DFT results

Crystal; Space group; Case; Theory; Remark; E_form [eV]
TaVFe4; F-43m, No. 216; neutral Ta-on-vanadium antisite defect, 24-site supercell, all Δμ = 0 relative to the elemental phases; HSE06; doubtful: it includes the strain energy of another functional's geometry; -0.29
Ba2Cu3O5; Cmmm, No. 65; neutral Cu monovacancy (site 2 of 2), 50-site supercell, all Δμ = 0 relative to the elemental phases; PBEsol; -; 1.12
UIr2Si2; I4/mmm, No. 139; neutral U monovacancy, 30-site supercell, all Δμ = 0 relative to the elemental phases; PBEsol; -; 3.11
SrPt2GaGe; P4/nmm, No. 129; neutral Sr monovacancy, 30-site supercell, all Δμ = 0 relative to the elemental phases; PBEsol; -; 3.57
LaPdSn; P31m, No. 157; neutral Pd-on-Sn antisite defect, 27-site supercell, all Δμ = 0 relative to the elemental phases; LDA; doubtful: it includes the strain energy of another functional's geometry; 1.22
In6N2P3As; Cm; neutral In vacancy (site 2 of 4), 36-atom cell, from the pure elements; PBEsol; -; 2.23
Ag2SnSe3; Fdd2; neutral Ag vacancy (site 3 of 3), 24-atom cell, from the pure elements; optB86b-vdW; doubtful: it includes the strain energy of another functional's geometry; 0.22
Sr2Pt3PdAl4; P-4m2, No. 115; neutral Pt-on-Al antisite defect (site 2 of 3), 30-site supercell, all Δμ = 0 relative to the elemental phases; PBEsol; -; 0.80
HfTiSnS6; Cm, No. 8; neutral F interstitial, 27-site supercell, all Δμ = 0 relative to the elemental phases; PET-MAD-S 1.6+D3(BJ) (machine-learned potential); -; -1.99
Ti2Cr2C3N; R-3m, No. 166; neutral Ti monovacancy, 32-site supercell, all Δμ = 0 relative to the elemental phases; r²SCAN+rVV10; doubtful: the cells may be in different spin or electronic states, so their differences needn't come from the stated change; 3.19
Mn11Si5; Pm-3m; neutral Mn-on-Si antisite (site 3 of 3), 32-atom cell, Si-rich; MACE-MPA-0 (machine-learned potential); -; 1.32
Ti2Cr2CN3; R-3m, No. 166; neutral Cr-on-Ti antisite defect, 32-site supercell, all Δμ = 0 relative to the elemental phases; r2SCAN; -; 2.26
Mg2Zn4SeTe5; P3m1; neutral Zn-on-Mg antisite (site 1 of 2), 36-atom cell, from the pure elements; HSE06; doubtful: it includes the strain energy of another functional's geometry; 0.77
FrRbSb3; Fmmm, No. 69; neutral Fr monovacancy, 30-site supercell, all Δμ = 0 relative to the elemental phases; HSE06; doubtful: it includes the strain energy of another functional's geometry; 1.81
Tl2CuNiF6; P4/mmm, No. 123; neutral F monovacancy (next to 1 Cu and 1 Ni), 30-site supercell, all Δμ = 0 relative to the elemental phases; PBEsol; "not the ground state; doubtful"; 2.97
MgCd2ZnSe4; P-42m, No. 111; neutral Zn monovacancy, 32-site supercell, all Δμ = 0 relative to the elemental phases; LDA; doubtful: it includes the strain energy of another functional's geometry; 3.79
HfPt4Se10; P-3m1; neutral Pt interstitial, 45-atom cell, from the pure elements; PET-OMAD-S (machine-learned potential); doubtful: it includes the strain energy of another functional's geometry; 0.62
InBi4Se7; P-3m1, No. 164; neutral Se monovacancy (site 2 of 4), 36-site supercell, all Δμ = 0 relative to the elemental phases; r²SCAN+D3(BJ); -; 1.29
SrPdZnGa; R3m; neutral Pd vacancy, 32-atom cell, from the pure elements; vdW-DF2; doubtful: it includes the strain energy of another functional's geometry; 1.09
BaCuCrTe3; P21/m, No. 11; neutral Te monovacancy (next to 1 Cr and 3 Cu), 24-site supercell, all Δμ = 0 relative to the elemental phases; BEEF-vdW; doubtful: it includes the strain energy of another functional's geometry; 2.20
Pt3Cu7; P-1, No. 2; neutral Cu monovacancy (site 1 of 4), Pt-rich environment, 30 atoms per supercell; MACE-MPA-0 (machine-learned potential); -; 1.07
Al4Ti3C6; R-3m, No. 166; neutral Ti monovacancy (site 1 of 2), 52-site supercell, all Δμ = 0 relative to the elemental phases; HSE06; doubtful: it includes the strain energy of another functional's geometry; 9.93
Cs2OsCl4Br2; I4/mmm, No. 139; neutral Os monovacancy, 36-site supercell, all Δμ = 0 relative to the elemental phases; AM05; doubtful: it includes the strain energy of another functional's geometry; 4.02
Sc2IrInO8; Cmmm, No. 65; neutral In-on-Sc antisite defect, 24-site supercell, all Δμ = 0 relative to the elemental phases; PBEsol; -; 5.17